## MgSn(BO₃)₂ (21̄1̄6) surface [R3̄]
r²SCAN+rVV10 results
specific surface energy: 1.47 J m-2

## TbPdGa₂ (021) surface [Cmcm]
DFT (r2SCAN) results
specific surface energy: 1.42 J m-2

## Zr₁₅TaO₃₂ (100) surface [I222]
DFT (r2SCAN) results
specific surface energy: 2.06 J m-2

## Dy₅Zn₃ (102) surface [I4/mcm]
DFT (r2SCAN) results
specific surface energy: 1.14 J m-2

## Ti₃N₂ (112̄6) surface [R3̄c]
r²SCAN+rVV10 results
specific surface energy: 2.75 J m-2

## spinel cadmium ferrite (331) surface [Fd3̄m]
r²SCAN+U+rVV10 results
specific surface energy: 1.48 J m-2

## MgFeGaO₄ (121) surface [Imma]
r²SCAN+U results
remark: may be polar
specific surface energy: 1.58 J m-2

## Ti3CuO [Cmcm], (130) surface
r²SCAN+rVV10 results
specific surface energy: 2.10 J m-2

## Mg(CH5N3)6(BH4)2 [R-3], (10-11) surface
r²SCAN+rVV10 results
specific surface energy: 0.20 J m-2

## LaIn₇Se₂₀ (101̄) surface [Cm]
r²SCAN+rVV10 results
remark: perhaps lowered by a distortion
specific surface energy: 0.22 J m-2

## MgCd₂Se₃ (110) surface [Cmc2₁]
DFT (r2SCAN) results
specific surface energy: 0.38 J m-2

## K2CuVSe4 [Fddd], (011) surface
DFT (r2SCAN) results
specific surface energy: 0.17 J m-2

## Fe₅Ir₄ (301) surface [I4/mmm]
DFT (r2SCAN) results
specific surface energy: 2.11 J m-2

## Sr3Ni2Al9 [Immm], (001) surface, no spin
r²SCAN+rVV10 results
specific surface energy: 1.02 J m-2

## Cu₂CdSnTe₂Se₂ (111̄) surface [C2]
r²SCAN+rVV10 results
remark: may be polar
specific surface energy: 0.52 J m-2

## Cs₆SI₄ (134̄1) surface [R3̄c]
r²SCAN+rVV10 results
specific surface energy: 0.21 J m-2

## Sr2Cu3O5 [Cmmm], (001) surface
DFT (r2SCAN) results
specific surface energy: 1.03 J m-2

## cubic Laves phase LaIr₂ (311) surface
DFT (r2SCAN) results
specific surface energy: 1.73 J m-2

## Zr₄PdGa (332) surface [I422]
DFT (r2SCAN) results
specific surface energy: 1.75 J m-2

## yttrium orthoaluminate perovskite (001) surface
DFT (PBEsol) results
specific surface energy: 1.73 J m-2

## ScTi₂N₃ (011̄4) surface [P3̄m1]
DFT (r2SCAN) results
specific surface energy: 1.40 J m-2

## NdMgCu₄ (210) surface [F4̄3m]
DFT (r2SCAN) results
specific surface energy: 1.39 J m-2

## YAg₂ (001) surface [I4/mmm]
r²SCAN+rVV10 results
specific surface energy: 1.57 J m-2

## KNa2CuO2 [I4mm], (110) surface
r²SCAN+rVV10 results
remark: may be polar
specific surface energy: 1.00 J m-2